DFT results

formula; system; theory; remark; band-center energy of the second-lowest Mn d level in the minority-spin conduction band, referenced to the VBM [eV]; lower edge of the second-lowest minority-spin Mn d band in the conduction band relative to the VBM [eV]; upper edge of the second-lowest spin-minority Mn d level lying in the CB, above E_VBM [eV]; filling of the second-lowest minority-channel Mn d resonance in the conduction band [%]; fraction on Mn of the second-lowest minority-spin Mn d level in the conduction band [%]
SiGe (F-43m) with Mn on 3.12% of the Si sites (7.3×10²⁰ cm⁻³); ordered alloy, periodic array of neutral dopants, at the undoped r2SCAN lattice, no spin-orbit coupling; HSE06 on r2SCAN geometries; "not checked against measurements; the valence band edge is ill-defined"; 3.40; 3.35; 3.52; 0.0; 30